Simulation summary

formula & space group & case & method & remark & result \\
\hline
TiSnPt2Se8 & Cm & sheet, 1 layer & mBEEF & - & valence band maximum below the vacuum level 5.78 eV \\
strontium yttrium selenide (Sr$_4$YSe$_5$) & I4/m & Te$_{\mathrm{Se}}$ (next to 4 Sr and 2 Y), site fraction 1/15 & DFT-LDA & doubtful: it includes the strain energy of another functional's geometry & substitutional energy 0.89 eV \\
Cd$_2$Zn$_4$S$_5$Se & Pm & Al$_{\mathrm{Cd}}$ (next to 3 S and 1 Se), site fraction 1/4 & r2SCAN meta-GGA & - & unit-cell edge length a 6.895 Å; cell parameter along the b axis 3.944 Å; lattice parameter c 9.613 Å; average of the 4 shortest interatomic distances from the doping site 2.346 Å; volume change per atom -0.367 % \\
inverse perovskite Ca$_3$SnO & - & - & HSE06 hybrid DFT & - & computed maximum gap around the Fermi energy 0.404 eV; computed energy of the lowest unoccupied state relative to the highest occupied state 0.404 eV \\
rhodium platinum boride (RhPt$_2$B) & Pmmn & (100) face, 4.2-Å-thick slab & HSE12s & - & computed band-gap energy 0.00 eV \\
(11-20)-oriented TaTi$_2$SiC$_4$ surface & P3m1 & 6.5-Å-thick slab & DFT (PBEsol) & - & work function φ 3.68 eV \\
vanadium manganese bromide (V$_2$MnBr$_6$) & C2/m & v$_{\mathrm{Br}}^{0}$ (next to 1 Mn and 2 V), 27-atom simulation cell & HSEsol & not the ground state & computed maximum gap around the Fermi energy 1.740 eV; computed energy of the lowest unoccupied state relative to the highest occupied state 1.740 eV; net magnetic moment of the simulation cell (spin only) 34 μB; largest on-site spin moment 4.676 μB \\
magnesium platinum oxide (MgPt$_3$O$_8$) & R-3m & 2D form, number of layers: 1 & MS0 & doubtful: it includes the strain energy of another functional's geometry & E$_f$ -0.85 eV atom⁻¹ \\
NaNpCO$_5$ & Pmn2$_1$ & V$_{\mathrm{O}}^{0}$ (site 1 of 4), 32-atom simulation cell, with respect to the elemental phases & HSE06 hybrid DFT & doubtful: it includes the strain energy of another functional's geometry & defect formation enthalpy ΔH$_f$ 4.48 eV \\
Cd$_3$STe$_2$ & Imm2 & Br$_{\mathrm{S}}$, site fraction 1/5 & DFT (PBEsol) & - & substitutional energy 0.68 eV \\
scandium bismuth telluride (Sc$_5$Bi$_4$Te) & I4/m & - & PET-MAD-S 1.6 (machine-learned potential) & without LO-TO splitting & highest phonon wavenumber at q = 0 (without LO–TO splitting) 181 cm^-1 \\
CuSiO3 & Pmma & Ag substituting for Cu, 1 in 8 & r2SCAN+rVV10 & not the ground state & net magnetic moment of the simulation cell (spin only) 6 μB; largest on-site spin moment 0.724 μB \\